Simulation summary

the gas-phase dissociation ZnMe(CF3) → ZnMe + CF3 was studied in B2GP-PLYP-D3(BJ)//ωB97X-D3(BJ) (remark: not checked against measurements), where its bond dissociation energy D_0 equals 3.14 eV. Within r2SCAN with HSE06 band edges, As at an interstitial site in cubic ZnSe (remark: a lower state may be missing; a charge may not be stable; the host's gap may be too narrow) is found to have a (+2/+1) CTL above the VBM of 0.34 eV, a (+2/+1) CTL below the CBM of 2.08 eV, a (+1/0) CTL above the VBM of 1.44 eV, a (+1/0) CTL below the CBM of 0.98 eV, a (0/-1) CTL above the VBM of 1.64 eV and a (0/-1) CTL below the CBM of 0.78 eV. Sn3Lu5 in P63/mcm (r2SCAN-relaxed structure) was studied in PBEsol + Boltzmann transport with a constant mean free path (remark: the same calculation in r2SCAN missed its lab check; may not be converged), where its single-band carrier concentration at 295 K from the absolute value of the mean R_H equals 0.553 ×10²² cm⁻³ and its Hall mobility μ_H at 295 K per nanometer of mean free path equals 3.00 cm2/V·s. Ta at the Y position in trigonal YOF was studied in HSE, where its shortest Ta–O bond length, q = +2 equals 1.89 Å, its magnitude of the Ta displacement from its lattice site for defect charge +2 equals 0.21 Å, its shortest Ta–O bond length, q = +1 equals 1.96 Å, its magnitude of the Ta displacement from its lattice site for defect charge +1 equals 0.18 Å, its shortest Ta–O bond length, q = 0 equals 2.16 Å and its magnitude of the Ta displacement from its lattice site for defect charge 0 equals 0.05 Å.